| Formula | Functional | C-N bond length in the transition state (breaking bond) [Å] | ν‡ (magnitude of the imaginary frequency, fixed slab) [cm⁻¹] | net adsorbate charge at the transition state from Bader analysis [e] | ZPE correction to the forward barrier [eV] |
|---|---|---|---|---|---|
| the reaction CH3NH* → CH3* + NH* on Al/Ru-terminated RuAl(110) | rev-vdW-DF2 | 1.94 | 637 | -0.79 | -0.14 |